Calculated properties

compound & space group & system & method & DOS within ~0.4 eV of E$_F$ [states/eV per atom] \\
\hline
hexagonal Zr$_3$O & No. 182 & $\mathrm{Pd_{Zr}}$ defect, 1 of 18 replaced & DFT-LDA & 0.729 \\